We ran transition-state theory on optB88-vdW//r²SCAN+rVV10 on tetrakis(dimethylamido)hafnium adsorbed on a full inhibitor layer of (dimethylamino)dimethyl(3,3,3-trifluoropropyl)silane (bound by SiMe2(C2H4CF3)(NMe2) → SiC6H13NF3* + CH3*; 1.3 per nm²) on clean W(110) (1.48 nm² cell, gas at 10 Pa) (remark: not checked against measurements; the inhibitors move aside, over an unknown barrier; with estimated vibrations) and found that its log10 of the equilibrium fractional coverage of the molecular (non-dissociated) precursor state at 250 °C, ignoring its reactions is -2.8.
When the reaction HfCp2Me2 → Hf(C5H5)2Me* + Me* (HfCp2Me2 = bis(cyclopentadienyl)dimethylhafnium) at a full inhibitor layer of butanethiol (bound by BuSH → C4H9S* + ½ H2; 6.1 per nm²), less one molecule per cell, on bare Cu(111) (1.48 nm² cell, gas at 10 Pa) is calculated with transition-state theory on r²SCAN+rVV10 (remark: not checked against measurements; from a constrained structure, not a true saddle; with estimated vibrations), the log10(A / s⁻¹) for the reaction from the adsorbed state at 250 °C is 12.0 and the log10 of the forward rate constant from the adsorbed state (s⁻¹) at 250 °C is -24.4.
When the reaction O-H* + InMe3 → O-InMe2* + CH4 (InMe3 = trimethylindium) at a full inhibitor layer of aniline (bound by aniline + OH* → C6H6N* + H2O; 4.2 per nm²), less one molecule per cell, on non-crystalline HfO2 with 6.7 surface OH groups per square nanometer (1.19 nm² cell, gas at 10 Pa) is calculated with transition-state theory on r²SCAN+rVV10 (remark: not checked against measurements; one patch of a glass that a learned potential made; with estimated vibrations), the log10 of the rate coefficient for desorption of the gaseous product in s⁻¹ at 250 °C is 12.1 and the log10 of the reactive sticking probability at 250 °C is -2.6.
When the reaction Ru(C6H6)(chd·H)* + H2 → Ru(chd·H)(H2)* + C6H6 (with the co-reactant's H-H bond parted) on Si(100)-(2×1), with one H on each dimer atom, carrying the product of Si-H* + Ru(C6H6)(chd) → Si-Ru(C6H6)(chd·H)* (1.18 nm² cell) is calculated with optB88-vdW//r²SCAN+rVV10 (remark: not checked against measurements; a higher saddle may lie on the way; a lower path may exist), the activation barrier from the adsorbed state is 0.91 eV and the TS energy relative to separated reactants is 0.81 eV.
When the reaction Ru(tmm)(CO)3 → Ru(tmm)(CO)2* + CO* (Ru(tmm)(CO)3 = tricarbonyl(trimethylenemethane)ruthenium) at a full inhibitor layer of (dimethylamino)dimethyl(octyl)silane (bound by SiMe2(nOct)(NMe2) → SiC12H28N* + ½ H2; 1.9 per nm²) on clean Ru(0001) (1.57 nm² cell) is calculated with r²SCAN+rVV10 (remark: not checked against measurements; the top may be a constrained point on the way into the layer), the TS energy relative to separated reactants is -0.33 eV and the E_TS(inhibited) − E_TS(uninhibited), each at its best site is 3.61 eV.
We ran optB88-vdW//r²SCAN+rVV10 on the reaction OMe* + MoCl5 → Cl* + MoCl4(OMe) on α-cristobalite SiO2(101) surface with 4.9 OCH3 groups per nm² (1.63 nm² cell) (remark: not checked against measurements) and found that its energy change of reaction from isolated reactants to adsorbed products is -0.77 eV, its ΔE_r for non-interacting reactants going to non-interacting products is 0.06 eV and its product desorption energy is 0.82 eV.
When (cyclopentadienyl)indium adsorbed on a full inhibitor layer of aniline (bound by aniline → C6H6N* + ½ H2; 4.5 per nm²) on bare TiN(100) (1.78 nm² cell, gas at 10 Pa) is calculated with transition-state theory on optB88-vdW//r²SCAN+rVV10 (remark: not checked against measurements; its electronic state is in doubt; with estimated vibrations), the log10 of the equilibrium fractional coverage of the molecular (non-dissociated) precursor state at 250 °C, ignoring its reactions is -9.3.
When the reaction MoO2Cl2 → MoOCl2(H)* + O* (in which the surface's Si-Ge bond parts, with what it took from the surface in brackets) at a full inhibitor layer of (dimethylamino)trimethylsilane (bound by SiMe3(NMe2) + H* → SiC3H9* + C2H7N; 3.3 per nm²), less one molecule per cell, on Si0.5Ge0.5(100) with OH on each dimer's Si and H on its Ge, on alternate sides of the row (1.22 nm² cell) is calculated with optB88-vdW//r²SCAN+rVV10 (remark: not checked against measurements; one random arrangement of the alloy; other bonds change too), the energy change of reaction from isolated reactants to adsorbed products is -1.06 eV.
When the reaction [C5H4N]H* + Ru(EtCp)2 → [C5H4N]Ru(EtCp)* + EtCpH (Ru(EtCp)2 = bis(ethylcyclopentadienyl)ruthenium) at a full inhibitor layer of pyridine (bound by pyridine → C5H4N* + H*; 2.0 per nm²), less one molecule per cell, on native oxide of molybdenum, modeled as amorphous MoO3 with 4.1 OH per nm² (1.46 nm² cell) is calculated with optB88-vdW//r²SCAN+rVV10 (remark: not checked against measurements; a structure isn't fully relaxed; from a constrained structure, not a true saddle; one patch of a glass that a learned potential made), the TS energy relative to separated reactants is 1.87 eV and the activation barrier from the adsorbed state is 3.05 eV.
We ran transition-state theory on rev-vdW-DF2//r²SCAN+rVV10 on bis(acetylacetonato)dioxomolybdenum adsorbed on a full inhibitor layer of acetic acid (bound by AcOH + OH* → C2H3O2* + H2O; 5.4 per nm²) on non-crystalline Al2O3 with 7.2 surface OH groups per square nanometer (1.11 nm² cell) (remark: not checked against measurements; crowded by its periodic images; one patch of a glass that a learned potential made; the reference layer relaxed to a lower form; the slab has a lower form; with estimated vibrations) and found that its Arrhenius activation energy for molecular desorption (250 °C) is 0.68 eV, its log10 of the rate constant for non-dissociative desorption in s⁻¹ at 150 °C is 10.5, its log10 of the rate constant for non-dissociative desorption in s⁻¹ at 250 °C is 12.0 and its log10 of the rate constant for non-dissociative desorption in s⁻¹ at 350 °C is 13.1.
We ran RPBE//r²SCAN+rVV10 on the reaction MoF6 → MoF5* + F* on Mo(110) surface covered by half a monolayer of oxygen on triply coordinated sites in a (2×1) pattern (1.12 nm² cell) (remark: not checked against measurements) and found that its energy change of reaction from isolated reactants to adsorbed products is -0.49 eV.
We ran r²SCAN+rVV10 on tetrakis(tert-butoxo)hafnium adsorbed on F/NH-terminated amorphous Si3N4 (4.3 F nm⁻², 4.3 NH nm⁻²) (1.16 nm² cell) (remark: crowded by its periodic images; one patch of a glass that a learned potential made; the slab has a lower form) and found that its change in the cell's dipole moment on adsorption (positive if its positive end points outward) is 0.45 e Å, its zero-point correction to the adsorption energy, ΔE_ZPE is 0.07 eV and its adsorption entropy from harmonic vibrational frequencies at 250 °C and 1 bar is -246 J/(mol K).
When the reaction [C6H6N]* + HfCl4 → Cl* + [C6H6N]HfCl3 at a full inhibitor layer of aniline (bound by aniline + OH* → C6H6N* + H2O; 3.3 per nm²) on hydroxylated hexagonal La2O3(0001), with 10.0 OH per nm² (1.20 nm² cell, gas at 10 Pa) is calculated with transition-state theory on r²SCAN+rVV10 (remark: not checked against measurements; in the adsorbed product the ligand only bridges to the surface; other bonds change too; the slab has a lower form; the surface has many forms, and lower ones may exist; with estimated vibrations), the Arrhenius activation energy for desorption of the gaseous product at 250 °C is 1.33 eV, the log10 A (s⁻¹) for desorption of the gaseous product at 250 °C is 20.7 and the log10 of the rate coefficient for desorption of the gaseous product in s⁻¹ at 250 °C is 7.9.
When tricarbonyl(trimethylenemethane)ruthenium adsorbed on a full inhibitor layer of 3-hexyne (bound by hexyne + H* → C6H11*; 2.7 per nm²), less one molecule per cell, on amorphous WO3 with 4.1 OH per nm² (a model of tungsten's native oxide) (1.46 nm² cell, gas at 10 Pa) is calculated with transition-state theory on HSE06-D3(BJ)//r²SCAN+rVV10 (remark: not checked against measurements; one patch of a glass that a learned potential made; with estimated vibrations), the log10 of the equilibrium fractional coverage of the molecular (non-dissociated) precursor state at 250 °C, ignoring its reactions is -7.3.
When the reaction Ru(dmpd)* + H2 → RuH* + Hdmpd on Cu2O(100) with 5.6 bridging OH per nm² (a model of copper's native oxide), carrying the product of O-H* + Ru(dmpd)2 → O-Ru(dmpd)* + Hdmpd (1.43 nm² cell, gas at 10 Pa) is calculated with transition-state theory on r²SCAN+rVV10 (remark: not checked against measurements; the precursor's own reaction is doubtful; the reference surface relaxed to a lower form), the Arrhenius activation energy for desorption of the gaseous product at 250 °C is 2.54 eV, the log10 A (s⁻¹) for desorption of the gaseous product at 250 °C is 20.7 and the log10 of the rate coefficient for desorption of the gaseous product in s⁻¹ at 250 °C is -3.8.
We ran transition-state theory on r²SCAN+rVV10 on H2O adsorbed on a full inhibitor layer of acetic acid (bound by AcOH → C2H3O2* + H*; 3.2 per nm²) on clean (001) surface of C54-type TiSi2 (1.57 nm² cell, gas at 10 Pa) (remark: this method missed its lab check on layers' densities and losses; includes a rearrangement of the surface; the slab has a lower form) and found that its log10 of the equilibrium fractional coverage of the molecular (non-dissociated) precursor state at 250 °C, ignoring its reactions is -4.4.